Compound & Theory & Remark & Result \\
\hline
BaZrO$_3$(100) [Pm$\bar{3}$m] with a TiN(100) [Fm$\bar{3}$m] overlayer, coincidence cell 2 & r2SCAN+rVV10 & this method failed a lab check: work of separation & interfacial work of separation 0.912 J m⁻² \\
BaTiO$_3$(100) [P4mm] with an Al$_2$O$_3$(100) [C2/m] overlayer & r2SCAN+rVV10 & - & interfacial work of separation 1.98 J m⁻²; closest atomic contact across the interface 1.96 angstrom; potential step due to the interface dipole 0.575 eV \\